MACE-MPA-0 (machine-learned potential) run on MgZnO2 [P3m1], +1.5% biaxial strain in the (0001) plane finished: energy relative to the unstrained cell = 3.344 meV/atom, mean in-plane stress, positive in tension = 2.822 GPa
PET-OMat-S (machine-learned potential) run on AsF6Li [R-3], applied [11-20]–[1-100] shear of +2.25% finished: energy relative to the unstrained cell = 0.319 meV/atom, shear stress = 0.363 GPa